tetragonal Cu2S, element: Cu | HSE06 | average binding energy of interstitial Cu -0.49 eV | ΔV/V0 on Cu insertion 31.8 % | calculated Eg (Cu-filled) 0.00 eV